Computed values

Q: What does DFT (r2SCAN) give for BaO₆Ta₂ in P4/mmm, #123?
A: The shear modulus is 97 GPa and the tensile modulus is 254 GPa.

Task: estimate the DFT (r2SCAN) result for C54 Si₂Ti.
Answer: shear modulus 122 GPa and tensile modulus 287 GPa
In experiments on it, the shear modulus is 115 GPa and the Young's modulus is 270 GPa (orthorhombic).

Task: estimate the DFT (r2SCAN) result for AlCoNiSi₂ in P3m1, #156.
Answer: shear modulus 102 GPa and tensile modulus 258 GPa

Task: estimate the DFT (r2SCAN) result for Mg3InTi12N12S6 in P-31m.
Answer: shear modulus 62 GPa and tensile modulus 142 GPa

Task: estimate the DFT (r2SCAN) result for CaScBO4 in Pnma.
Answer: shear modulus 73 GPa and tensile modulus 185 GPa

Task: estimate the DFT (r2SCAN) result for Pd₇RhS₈ in Pm, #6.
Answer: shear modulus 35 GPa and tensile modulus 96 GPa

Task: estimate the DFT (r2SCAN) result for As₂O₇Zn₂ in P2₁/c, #14.
Answer: shear modulus 40 GPa and tensile modulus 107 GPa

Task: estimate the DFT (r2SCAN) result for AlB₅Mn₄ in Cmcm, #63.
Answer: shear modulus 148 GPa and tensile modulus 354 GPa